| compound | space group | case | theory | remark | energy relative to the P3m1 order [meV/atom] |
|---|---|---|---|---|---|
| trigonal ordered Hf₁.₅Ti₀.₅CS | P3̄m1 | P3̄m1 atomic arrangement with 20% mixed pairs | LDA | doubtful: it includes the strain energy of another functional's geometry | -0.050 |
| trigonal Hf₃NbC₂Si₂ | P3̄m1 | P3̄m1 atomic arrangement with 0% mixed pairs | WC | doubtful: it includes the strain energy of another functional's geometry | -4.533 |
| hexagonal ordered Zr₀.₇₅Ti₀.₂₅Sb | P6̄m2 | P6̄m2 atomic arrangement with 0% mixed pairs | HSE06 | doubtful: it includes the strain energy of another functional's geometry | 0.789 |
| trigonal V₃MnGa₂C₂ | P3̄m1 | P3̄m1 atomic arrangement with 17% mixed pairs | optPBE-vdW | doubtful: it includes the strain energy of another functional's geometry | 0.239 |
| trigonal Pb₃SnCd₂Te₆ | P3̄m1 | P3̄m1 atomic arrangement with 0% mixed pairs | HSE06 | - | -0.155 |
| hexagonal ScHf₃C₂Te₂ | P6̄m2 | - | LDA | doubtful: it includes the strain energy of another functional's geometry | -0.605 |
| hexagonal Nb₃TiSi₂Sn₂ | P6̄m2 | - | HSE06 | doubtful: it includes the strain energy of another functional's geometry | -0.365 |
| trigonal MoRuIrO₆ | P3̄m1 | P3̄m1 atomic arrangement with 0% mixed pairs | MACE-MPA-0 (machine-learned potential) | - | -12.54 |
| AgAuCu3In | P-3m1 | P-3m1 order with 0% unlike pairs | HISS | doubtful: it includes the strain energy of another functional's geometry | 26.44 |
| orthorhombic ordered MgSe₀.₅Te₀.₅ | Pmn2₁ | Pm atomic arrangement with 50% mixed pairs | MACE-MPA-0 (machine-learned potential) | doubtful: a label or description may not fit the structure that was computed | -7.999 |
| trigonal Mg₄BC | P3̄m1 | P3̄m1 atomic arrangement with 0% mixed pairs | HSE06 | doubtful: it includes the strain energy of another functional's geometry | 214.3 |
| hexagonal WTiCrC₃ | P6̄m2 | P6̄m2 atomic arrangement with 0% mixed pairs | r2SCAN-L | doubtful: it includes the strain energy of another functional's geometry | 5.249 |
| Th2NAsO | P2/m | - | PBEsol | - | 0.375 |
| monoclinic In₄Sn₄BiSb₃ | Pm | - | PET-MAD-S 1.6 (machine-learned potential) | - | -0.481 |
| Mg2HgCdSe4 | P31m | - | HSE06 | - | 0.346 |
| Hf3TiBi2As2 | P-3m1 | P-3m1 order with 0% unlike pairs | vdW-DF-cx | doubtful: it includes the strain energy of another functional's geometry | 3.222 |
| ZrTiVN3 | P-3m1 | P-3m1 order with 33% unlike pairs | WC | doubtful: it includes the strain energy of another functional's geometry | -2.546 |
| hexagonal Zr₃NbAl₂C₂ | P6̄m2 | - | WC | doubtful: it includes the strain energy of another functional's geometry | 3.349 |
| trigonal ordered Hf₀.₅Zr₁.₅PbAs | P3̄m1 | P3̄m1 atomic arrangement with 0% mixed pairs | HSEsol+SOC | doubtful: it includes the strain energy of another functional's geometry | 0.799 |
| orthorhombic TiAlN₂ | Pmma | - | MACE-MPA-0 (machine-learned potential) | - | 29.35 |
| trigonal HfAlNbN₃ | P3̄m1 | P3̄m1 atomic arrangement with 0% mixed pairs | RPA@r2SCAN | - | -4.564 |
| WSSe | P-3m1 | - | r2SCAN+D3(BJ) | - | -0.255 |
| trigonal Ta₃MoN₂ | P3̄m1 | P3̄m1 atomic arrangement with 12% mixed pairs | GAM | doubtful: it includes the strain energy of another functional's geometry | 1.141 |